Calculated properties

When H-phase Ti2AlC (at 3 GPa) is calculated with LDA (VWN), the mean density of states in a window of roughly ±0.2 eV centred on E_F is 0.350 states/eV per atom.
We ran DFT-PBE on calcium iridate [Cmcm, no. 63] and found that its mean density of states in a window of roughly ±0.2 eV centred on E_F is 0.544 states/eV per atom, its spin polarization around the Fermi energy is -13.55 % and its maximum local spin moment is 0.395 μB.
We ran DFT-PBEsol on tantalum monoarsenide [P-62m, no. 189] and found that its mean density of states in a window of roughly ±0.2 eV centred on E_F is 0.383 states/eV per atom.
We ran rev-vdW-DF2 on BaSn2PAs [P4mm, no. 99] and found that its mean density of states in a window of roughly ±0.2 eV centred on E_F is 0.506 states/eV per atom.
We ran PBE+D3(BJ) on WReS2Se2 [P-6m2] and found that its mean density of states in a window of roughly ±0.2 eV centred on E_F is 0.371 states/eV per atom.
We ran DFT-PBEsol on AuBe [R-3m] and found that its mean density of states in a window of roughly ±0.2 eV centred on E_F is 0.319 states/eV per atom, its Voigt–Reuss–Hill shear modulus is 27.82 GPa, its VRH-averaged elastic modulus E is 78.67 GPa and its energy relative to the P213 phase is 238.5 meV/atom.
When B20 nickel monosilicide (uniaxially strained by +4.5% along [110]) is calculated with revPBE, the mean density of states in a window of roughly ±0.2 eV centred on E_F is 0.314 states/eV per atom.
When PtNi5 [P-3m1, no. 164] is calculated with revPBE, the mean density of states in a window of roughly ±0.2 eV centred on E_F is 1.570 states/eV per atom, the spin polarization around the Fermi energy is -77.13 % and the maximum local spin moment is 0.716 μB.
When TiWTaC3 [P3m1] is calculated with DFT-PBE, the mean density of states in a window of roughly ±0.2 eV centred on E_F is 0.360 states/eV per atom.
We ran DFT (LDA) on Fe4N [P-43m] and found that its mean density of states in a window of roughly ±0.2 eV centred on E_F is 1.252 states/eV per atom, its spin polarization around the Fermi energy is -48.60 % and its maximum local spin moment is 1.908 μB. In the lab, Fe4N (perovskite type, Pm-3m) shows an ordered moment of 2 μB (for Fe, Fe(f) site).
When Ba2RuMnBi4 [I-4m2] (+0.5% biaxial strain in the (001) plane) is calculated with DFT-PBE (remark: doubtful), the mean density of states in a window of roughly ±0.2 eV centred on E_F is 1.118 states/eV per atom, the strain energy E_s is 0.245 meV/atom and the mean in-plane stress (negative in compression) is 0.297 GPa.
When KFeTi2O6 [P4/mmm, no. 123] is calculated with DFT-PBE, the mean density of states in a window of roughly ±0.2 eV centred on E_F is 0.176 states/eV per atom, the spin polarization around the Fermi energy is -92.77 % and the maximum local spin moment is 3.836 μB.
We ran DFT-PBE on HfZrW4 [F-43m, no. 216] ((001)-plane biaxial strain: +1.5%) and found that its mean density of states in a window of roughly ±0.2 eV centred on E_F is 0.437 states/eV per atom, its strain energy E_s is 7.853 meV/atom and its mean in-plane stress (negative in compression) is 4.506 GPa.
When Au3In2Sn3 [Pm, no. 6] ((010) in-plane biaxial strain of -3.6%, no out-of-plane cell relaxation) is calculated with DFT-PBE (remark: doubtful), the mean density of states in a window of roughly ±0.2 eV centred on E_F is 0.459 states/eV per atom.
We ran RPBE on PtAgCu2 [C2/m, no. 12] and found that its mean density of states in a window of roughly ±0.2 eV centred on E_F is 0.352 states/eV per atom and its mean Fermi speed is 7.378 10⁵ m/s.
We ran DFT-PBE on VAl2 [P6/mmm] and found that its mean density of states in a window of roughly ±0.2 eV centred on E_F is 0.956 states/eV per atom and its mean Fermi speed is 2.343 10⁵ m/s.
When PdNi3Ge4 [Pm, no. 6] (uniaxially strained by -2.4% along [100]) is calculated with DFT-PBE, the mean density of states in a window of roughly ±0.2 eV centred on E_F is 0.342 states/eV per atom, the strain energy E_s is 3.909 meV/atom and the tension-positive uniaxial stress is -3.362 GPa.
We ran LDA+U on MoVP2Cl2 [P-6m2, no. 187] and found that its mean density of states in a window of roughly ±0.2 eV centred on E_F is 0.977 states/eV per atom.
We ran DFT-PBEsol on B2 nickel monoaluminide [Pm-3m, no. 221] and found that its mean density of states in a window of roughly ±0.2 eV centred on E_F is 0.422 states/eV per atom and its mean Fermi speed is 6.967 10⁵ m/s.
We ran rSCAN on BaCaGa4 [Pmmm, no. 47] and found that its mean density of states in a window of roughly ±0.2 eV centred on E_F is 0.430 states/eV per atom.
We ran WC on copper and found that its mean density of states in a window of roughly ±0.2 eV centred on E_F is 0.298 states/eV per atom and its mean Fermi speed is 10.88 10⁵ m/s.
When HfRh3 [Pm-3m, no. 221] (at 10 GPa) is calculated with rSCAN, the mean density of states in a window of roughly ±0.2 eV centred on E_F is 0.750 states/eV per atom and the mean Fermi speed is 4.927 10⁵ m/s.
When δ-hafnium(III) nitride is calculated with LAK, the mean density of states in a window of roughly ±0.2 eV centred on E_F is 0.302 states/eV per atom and the mean Fermi speed is 10.95 10⁵ m/s.
When FeCoAs2 [Pmn2_1, no. 31] ((001)-plane biaxial strain: -2.4%) is calculated with DFT-PBEsol (remark: doubtful), the mean density of states in a window of roughly ±0.2 eV centred on E_F is 0.335 states/eV per atom and the strain energy E_s is 17.11 meV/atom.